ωB97M-V//r²SCAN+rVV10 gives GeCl4 adsorbed on methylated a-SiO₂ representing SiOCH, with surface densities of 2.8 nm⁻² for Si-CH₃ and 1.4 nm⁻² for OH (A = 1.45 nm² per cell) (remark: not checked against measurements; one patch of a glass that a learned potential made; the slab may have a lower form) a molecular adsorption energy (negative if bound) of -0.52 eV.

r²SCAN+rVV10 gives tetraisopropoxohafnium adsorbed on clean (110) surface of tungsten (A = 1.48 nm² per cell) a molecular adsorption energy (negative if bound) of -4.01 eV.